Simulation summary

1. InSe (indium monoselenide) (space group Pnnm), initial structure: P21/c: DFT-r2SCAN (remark: doubtful: it includes the strain energy of another functional's geometry) energy relative to the Pnnm structure -0.14 meV/atom
2. CdCl2 (cadmium chloride) (space group Pbcn): AM05 (remark: doubtful: it includes the strain energy of another functional's geometry) energy relative to the Pnnm structure 4.89 meV/atom
3. InS (indium monosulfide) (space group P63mc): DFT-PBE (remark: doubtful: it includes the strain energy of another functional's geometry) energy relative to the Pnnm structure 210.9 meV/atom
4. PtGe2 (platinum digermanide) (space group I4/mmm): WC (remark: doubtful: it includes the strain energy of another functional's geometry) energy relative to the Pnnm structure 385.3 meV/atom
5. CoTe2 (cobalt ditelluride) (space group P63/mmc): MACE-MPA-0 (machine-learned potential) (remark: doubtful: it includes the strain energy of another functional's geometry) energy relative to the Pnnm structure 145.8 meV/atom
6. CaBr2 (calcium bromide) (space group P-3m1): TPSS (remark: doubtful: it includes the strain energy of another functional's geometry) energy relative to the Pnnm structure -15.99 meV/atom
7. fluorite-type SrCl2 (space group Fm-3m), started as Pbcn: SevenNet-l3i5 (machine-learned potential) (remark: doubtful) energy relative to the Pnnm structure -17.09 meV/atom
8. FeSb2 (iron diantimonide) (space group Pa-3): PET-OMat-S (machine-learned potential) energy relative to the Pnnm structure 182.0 meV/atom